{"formula": "α-cristobalite SiO2(101) slab bearing 4.9 NH2 per square nanometer of surface", "case": "band of the Si-N stretch of NH2 bonded to Hf and Si (2 modes per cell) at the reacting site after the step N-H* + HfCl4 → N-HfCl3* + HCl, cell area 1.6 nm²", "xc": "r2SCAN+rVV10", "remark": "such values missed their lab check in r2SCAN+rVV10; one of several forms of this termination; the product may have lower forms", "ω_harm (intensity-weighted mean) [1/cm]": 832, "harmonic band position after H → D exchange [1/cm]": 814}